* MgMnV(PO4)2F2 (space group P1): HSE06 theoretical bandgap energy 1.64 eV
* TiMnRuAl (space group F-43m): HSE06 theoretical bandgap energy 0.00 eV